DFT results

With mBEEF, we obtain for a Pd atom occupying a Si lattice site in TaSi2 (P3212) (1 in 18) (remark: doubtful: it includes the strain energy of another functional's geometry) a substitution energy of 0.64 eV.
With SevenNet-l3i5+D3(BJ) (machine-learned potential), we obtain for a Ga atom occupying a Zn lattice site in Mg2ZnS2Se (Cmc21) (1 in 8) a substitution energy of 0.38 eV.
With AM05, we obtain for a Sn atom occupying a Ga lattice site (5-fold site) in LaIrPtGa2 (Cmme) (1 in 12) (remark: doubtful: it includes the strain energy of another functional's geometry) a substitution energy of 0.58 eV.
With DFT (LDA), we obtain for a Hg atom occupying a Ga lattice site (6-fold site) in KGa3 (F222) (1 in 18) (remark: doubtful: it includes the strain energy of another functional's geometry) a substitution energy of 0.05 eV.
With r2SCAN+SOC, we obtain for a Sn atom occupying an As lattice site (site 2 of 2) in ordered InAs0.75Sb0.25 (Pmm2) (1 in 12) a substitution energy of 1.41 eV.
With PET-OMAD-S (machine-learned potential), we obtain for a P atom occupying a Te lattice site (next to 3 Sc) in Sc2GeSb2Te7 (P-3m1) (1 in 21) (remark: doubtful: it includes the strain energy of another functional's geometry) a substitution energy of 0.97 eV.
Calculations on a Cd atom occupying a Zn lattice site in ilmenite-type ZnSiO3 (1 in 8) with hybrid DFT (HSE06) (remark: doubtful: it includes the strain energy of another functional's geometry) yield a substitution energy of 1.34 eV.
Calculations on a Hf atom occupying a Ta lattice site in L12 TaCo3 (Pm-3m) (1 in 8) with PET-OMat-S (machine-learned potential) yield a substitution energy of 0.02 eV.
With DFT (r2SCAN), we obtain for a Sn atom occupying an As lattice site (next to 4 Ga) in InGaAsSb (P-4m2) (1 in 8) a substitution energy of 0.99 eV.
With DFT (r2SCAN), we obtain for Al substituting for Ge in IrNiGe2Si2 (R-3m) (1 in 8) a substitution energy of -1.06 eV.
With SOGGA, we obtain for a Se atom occupying a Br lattice site (4-fold site) in RbCu2Br3 (Cmcm) (1 in 12) (remark: doubtful: it includes the strain energy of another functional's geometry) a substitution energy of 0.61 eV.
Calculations on a Sc atom occupying a Ti lattice site (site 1 of 2) in Ti2MoC3 (Pnma) (1 in 16) with DFT (r2SCAN) yield a substitution energy of 0.47 eV.
Calculations on a Cd atom occupying an Al lattice site (8-fold site) in NbCo2Al3 (P4/mmm) (1 in 12) with DFT (PBEsol) yield a substitution energy of 2.34 eV.
With r2SCAN+SOC, we obtain for a Pt atom occupying an Au lattice site in LaAuCu4 (F-43m) (1 in 4) (remark: doubtful: it includes the strain energy of another functional's geometry) a substitution energy of -0.14 eV.
With DFT (r2SCAN), we obtain for an Ag atom occupying an Au lattice site (next to 6 Au, 6 La and 2 Sr) in SrLa5Au6 (C2/m) (1 in 18) a substitution energy of 1.15 eV.
Calculations on a Cd atom occupying a Ga lattice site (next to 2 As and 2 P) in Ga3Al4PAs6 (Cm) (1 in 6) with DFT (LDA) (remark: doubtful: it includes the strain energy of another functional's geometry) yield a substitution energy of 1.24 eV.